r2SCAN+rVV10 gives a full inhibitor layer of acetylacetone (enol) (bound by Hacac → C5H7O2* + ½ H2) on clean (111) surface of copper (1.48 nm² supercell, coverage of 2.7 molecules/nm²) an average O-Cu distance in the surface bonds of 2.13 Å, a mean Bader (QTAIM) charge of a molecule's largest adsorbed fragment of -0.77 e and a change in the surface-normal dipole moment per cell compared with the uninhibited surface, positive if its positive end is on the vacuum side of 1.55 e Å.
r2SCAN+rVV10 gives a full inhibitor layer of acetylacetone (enol) (bound by Hacac + OH* → C5H7O2* + H2O) on OH-covered Cu2O(100) (5.6 bridging OH per nm²), a model for native Cu oxide (1.43 nm² supercell, coverage of 2.8 molecules/nm²) an average O-Cu distance in the surface bonds of 2.00 Å, a mean Bader (QTAIM) charge of a molecule's largest adsorbed fragment of -0.74 e and a change in the surface-normal dipole moment per cell compared with the uninhibited surface, positive if its positive end is on the vacuum side of 0.92 e Å.